Computed values

* tricarbonyl(1,3-cyclohexadiene)ruthenium adsorbed on amorphous HfO2 with 6.7 OH per nm², coverage 0.84 per nm², intact: r2SCAN+rVV10 (remark: one small patch, and a learned potential made the glass) Bader charge on the adsorbate (net, positive for electron loss) -0.03 e, vacuum energy level shift on adsorption 0.43 eV